Simulation summary

At the vdW-DF-cx level, ZnAu<sub>3</sub>Y<sub>4</sub>(110) in P4/mmm (10.1 Å slab) shows a density of states within about 0.2 eV of the Fermi energy of 0.796 states/eV per atom. At the r2SCAN level, InBi<sub>2</sub>O<sub>4</sub>F in C2/m shows a hole effective mass (harmonic mean over directions) of 1.449 m0. At the PBEsol level, the (110) surface of Y3Te2Se in I4/mmm (5.9 Å film) shows an E<sub>surf</sub> of 0.37 J m⁻². At the HLE16 level, Cr<sub>2</sub>MnAg<sub>2</sub>S<sub>6</sub>(110) in C2/m (10.1 Å slab) shows an EA of 6.42 eV. At the r2SCAN level, tantalum substituting for niobium (Ta<sub>Nb</sub>) (4-fold site) in Nb<sub>5</sub>SrO<sub>8</sub> in P4/m (1 in every 10 substituted) shows a lattice constant a of 6.563 angstrom, a c lattice constant of 4.110 angstrom, an average of the 4 shortest interatomic distances from the doping site of 2.090 angstrom and a change in average atomic volume of 0.056 %. At the vdW-DF3-opt2 level, a neutral tellurium interstitial (Te_i) in monoclinic GeBiSbTe4 in P2, No. 3 (simulation box of 28 atoms) shows a calculated gap between the highest occupied and lowest unoccupied levels of 0.000 eV. At the r2SCAN+SOC level, lead substituting for indium (Pb<sub>In</sub>) in In<sub>2</sub>Ag<sub>2</sub>MgBa in P-3m1 (Pb doping level: 25%) shows a density of states within about 0.4 eV of the Fermi energy of 0.444 states/eV per atom. At the PBEsol level, In<sub>2</sub>Au<sub>3</sub>Pt in C2/m shows a density of states within about 0.4 eV of the Fermi energy of 0.321 states/eV per atom.